{"formula": "orthorhombic lanthanum indate", "sg": "#62", "case": "point defect Hf_In, on 1 of 8 sublattice sites", "xc": "HSE06 hybrid DFT", "computed maximum gap around the Fermi energy [eV]": 4.244, "computed energy gap between occupied and unoccupied states [eV]": 0.000}